First-principles data

Crystal  Method  Remark  Result
Na(110)/NiSi2(111) (fluorite type)  r²SCAN+rVV10  -  ideal work of separation 1.47 J m-2; work of adhesion (limited to the metal's work of cohesion) 0.53 J m-2; equilibrium contact angle 0 degrees; vertical distance across the interface 2.15 Å
P4_132 Ta3Al2C(110) grown on P-4m2 AlGaAs2(100) [zincblende (110)]  r²SCAN+rVV10  this method failed a lab check: work of separation  ideal work of separation 1.95 J m-2